body-centered cubic gold, (110) facet, thickness t = 11.7 Å
functional: DFT (PBE)
density of states within about 0.2 eV of the Fermi level: 0.314 states/eV per atom